First-principles data

1. BaMoF6 in R-3: r2SCAN DOS spin polarization near EF 100 %, largest local magnetic moment (spin contribution) 1.723 Bohr magnetons
2. CeCu2Pb2 in I4/mmm: PBEsol DOS spin polarization near EF 87.39 %, largest local magnetic moment (spin contribution) 0.796 Bohr magnetons
3. CsIrF6 in R-3m, [0001] axis strained by +1.5%, remaining dimensions unchanged: MN15-L DOS spin polarization near EF -100 %, largest local magnetic moment (spin contribution) 1.427 Bohr magnetons
4. CrWPt6 in P-6m2: PBEsol DOS spin polarization near EF 31.02 %, shear modulus (VRH average) 96.94 GPa, VRH-averaged elastic modulus E 261.0 GPa, elastic tensor component C11 450.4 GPa, elastic tensor component C12 198.6 GPa, elastic tensor component C13 205.6 GPa
5. Hf2MoS6 in R-3, external pressure of 2 GPa: r2SCAN+rVV10 DOS spin polarization near EF 99.46 %, largest local magnetic moment (spin contribution) 1.606 Bohr magnetons
6. Hf3FeIr2 in P4/mmm, (001) biaxial strain, ε∥ = +2.4%, ε⊥ = 0: LDA DOS spin polarization near EF 24.42 %, largest local magnetic moment (spin contribution) 1.113 Bohr magnetons
7. Ta2Co7 in C2/m: r2SCAN DOS spin polarization near EF -42.37 %, largest local magnetic moment (spin contribution) 1.724 Bohr magnetons
8. Hf4Fe3Ir in P4/mmm: r2SCAN (remark: doubtful) DOS spin polarization near EF 44.85 %
9. Gd2Pd6In in P-3m1, [0001] axis strained by +1.5%, remaining dimensions unchanged: PBEsol DOS spin polarization near EF -4.21 %, largest local magnetic moment (spin contribution) 6.973 Bohr magnetons, elastic strain energy 1.874 meV per atom, uniaxial stress (tension positive) 2.042 GPa
10. NbCo8 in I4/mmm: PBEsol DOS spin polarization near EF -64.56 %, largest local magnetic moment (spin contribution) 1.447 Bohr magnetons
11. CePtIn2 in Cmcm: PBEsol DOS spin polarization near EF 73.94 %, largest local magnetic moment (spin contribution) 0.550 Bohr magnetons
12. Rb2CuNiCl6 in P-3m1, (0001) in-plane biaxial strain of -1%: r2SCAN (remark: doubtful) DOS spin polarization near EF -99.99 %
13. Ce2CuRuSi2 in P-4m2, (001) in-plane biaxial strain of -0.75%: PBEsol DOS spin polarization near EF 37.55 %, largest local magnetic moment (spin contribution) 0.400 Bohr magnetons, elastic strain energy 0.677 meV per atom, average in-plane stress (tensile positive) -0.782 GPa
14. V2Sn3S6Se4 in P3m1, +2% uniaxial strain along [11-20]: rev-vdW-DF2 DOS spin polarization near EF 68.26 %, largest local magnetic moment (spin contribution) 1.216 Bohr magnetons, elastic strain energy 2.317 meV per atom, uniaxial stress (tension positive) 1.641 GPa
15. TaNi7 in Fm-3m, +1.5% uniaxial strain along [110]: PBEsol (remark: doubtful) DOS spin polarization near EF -20.42 %, largest local magnetic moment (spin contribution) 0.273 Bohr magnetons
16. Cr2Co3 in I4/mmm: MS-PBEl (remark: doubtful) DOS spin polarization near EF 8.09 %, largest local magnetic moment (spin contribution) 1.422 Bohr magnetons